{"compound": "cubic Laves phase ZrV2", "system": "at the lattice parameters of ZrMo2", "method": "DFT-r2SCAN", "density of states N(E) averaged over approximately EF ± 0.2 eV [states/eV per atom]": 2.724}
{"compound": "hexagonal LaPbGe", "space_group": "No. 187", "method": "DFT-PBEsol", "density of states N(E) averaged over approximately EF ± 0.2 eV [states/eV per atom]": 0.569, "average Fermi velocity [10⁵ m/s]": 5.668}
{"compound": "tetragonal ordered W0.5Mo0.5O3", "space_group": "No. 123", "method": "BLYP", "remark": "doubtful", "density of states N(E) averaged over approximately EF ± 0.2 eV [states/eV per atom]": 0.098}
{"compound": "tetragonal MoCSi", "space_group": "No. 107", "system": "biaxial ε∥ = +3%, (001) plane", "method": "rSCAN", "density of states N(E) averaged over approximately EF ± 0.2 eV [states/eV per atom]": 0.676, "average Fermi velocity [10⁵ m/s]": 4.185}
{"compound": "orthorhombic Ag3Sn", "method": "DFT-PBE", "density of states N(E) averaged over approximately EF ± 0.2 eV [states/eV per atom]": 0.260}
{"compound": "orthorhombic MnFeCoPt", "space_group": "No. 38", "method": "DFT-PBE", "density of states N(E) averaged over approximately EF ± 0.2 eV [states/eV per atom]": 0.781, "spin polarisation near the Fermi level [%]": -51.75, "maximum site-projected spin moment [Bohr magnetons]": 3.440}
{"compound": "tetragonal LuNbS4", "space_group": "No. 119", "method": "DFT-r2SCAN", "density of states N(E) averaged over approximately EF ± 0.2 eV [states/eV per atom]": 0.119}
{"compound": "MnIn2TiO6", "space_group": "P-6m2", "system": "-2% uniaxial strain along [11-20]", "method": "DFT (LDA)", "remark": "doubtful: the average over energy may be far from the value at the Fermi level itself, and can even change the other way", "density of states N(E) averaged over approximately EF ± 0.2 eV [states/eV per atom]": 0.345, "spin polarisation near the Fermi level [%]": -16.39}
{"compound": "orthorhombic TiNiAl2", "space_group": "No. 26", "system": "biaxial ε∥ = +1%, (100) plane", "method": "DFT-PBEsol", "density of states N(E) averaged over approximately EF ± 0.2 eV [states/eV per atom]": 0.785, "E_strained − E_unstrained [meV atom⁻¹]": 1.518, "mean in-plane normal stress in the tension-positive convention [GPa]": 2.166}
{"compound": "cubic CoTi", "space_group": "No. 221", "method": "DFT-r2SCAN", "density of states N(E) averaged over approximately EF ± 0.2 eV [states/eV per atom]": 0.597, "spin polarisation near the Fermi level [%]": 65.99, "maximum site-projected spin moment [Bohr magnetons]": 1.392}
{"compound": "fcc Hf", "method": "DFT-r2SCAN", "density of states N(E) averaged over approximately EF ± 0.2 eV [states/eV per atom]": 1.361, "average Fermi velocity [10⁵ m/s]": 4.502}
{"compound": "tetragonal Sr2RhO4", "space_group": "No. 139", "system": "at 10 gigapascals", "method": "DFT-PBE", "density of states N(E) averaged over approximately EF ± 0.2 eV [states/eV per atom]": 0.533, "spin polarisation near the Fermi level [%]": -13.17, "maximum site-projected spin moment [Bohr magnetons]": 0.317}
{"compound": "CdNbSb2", "space_group": "P3m1", "method": "DFT-PBE", "density of states N(E) averaged over approximately EF ± 0.2 eV [states/eV per atom]": 0.934, "average Fermi velocity [10⁵ m/s]": 2.400}
{"compound": "trigonal Sn2NbSe3Te3", "space_group": "No. 156", "system": "at the lattice parameters of Sn2VSe3Te3", "method": "PBE+D3(BJ)", "density of states N(E) averaged over approximately EF ± 0.2 eV [states/eV per atom]": 0.581}
{"compound": "cubic TaMoCo4", "space_group": "No. 216", "method": "DFT-PBE", "density of states N(E) averaged over approximately EF ± 0.2 eV [states/eV per atom]": 1.776, "spin polarisation near the Fermi level [%]": -9.11, "maximum site-projected spin moment [Bohr magnetons]": 0.376}
{"compound": "ZrSnSe4", "space_group": "P-4m2", "method": "DFT-PBE", "density of states N(E) averaged over approximately EF ± 0.2 eV [states/eV per atom]": 0.206}
{"compound": "rhombohedral PtCoOSe", "space_group": "No. 160", "system": "uniaxially strained by +1.5% along [1-100]", "method": "DFT-r2SCAN", "remark": "doubtful", "density of states N(E) averaged over approximately EF ± 0.2 eV [states/eV per atom]": 0.293}
{"compound": "δ′-NbN", "space_group": "No. 194", "experiment": "NbN (hexagonal): Young's modulus = 480 GPa; NbN (phase not stated): shear modulus = 156 GPa (isotropic average)", "method": "DFT-PBE", "density of states N(E) averaged over approximately EF ± 0.2 eV [states/eV per atom]": 0.305, "average Fermi velocity [10⁵ m/s]": 4.397, "Voigt–Reuss–Hill shear modulus [GPa]": 180.9, "E_VRH [GPa]": 453.0, "second-order elastic constant C11 [GPa]": 465.9, "second-order elastic constant C12 [GPa]": 243.2}
{"compound": "hexagonal ordered W0.5Mo0.5Ru3", "space_group": "No. 187", "method": "r2SCAN+rVV10", "density of states N(E) averaged over approximately EF ± 0.2 eV [states/eV per atom]": 0.971}
{"compound": "D0a MoNi3", "method": "SCAN", "density of states N(E) averaged over approximately EF ± 0.2 eV [states/eV per atom]": 0.726}
{"compound": "VSnSe4", "system": "2D form", "method": "PBE+rVV10L", "density of states N(E) averaged over approximately EF ± 0.2 eV [states/eV per atom]": 0.496, "spin polarisation near the Fermi level [%]": 65.99, "maximum site-projected spin moment [Bohr magnetons]": 1.071}
{"compound": "rhombohedral AuPd3", "space_group": "No. 166", "method": "DFT-PBEsol", "density of states N(E) averaged over approximately EF ± 0.2 eV [states/eV per atom]": 1.666, "average Fermi velocity [10⁵ m/s]": 2.613}
{"compound": "monoclinic Ru2Co4NiPt", "space_group": "No. 10", "system": "biaxial ε∥ = -3%, (010) plane", "method": "DFT-PBE", "density of states N(E) averaged over approximately EF ± 0.2 eV [states/eV per atom]": 1.431, "spin polarisation near the Fermi level [%]": -13.89, "maximum site-projected spin moment [Bohr magnetons]": 1.639, "mean in-plane normal stress in the tension-positive convention [GPa]": -12.97}
{"compound": "rhombohedral NiAl2B6", "space_group": "No. 166", "method": "DFT-PBEsol", "density of states N(E) averaged over approximately EF ± 0.2 eV [states/eV per atom]": 0.291}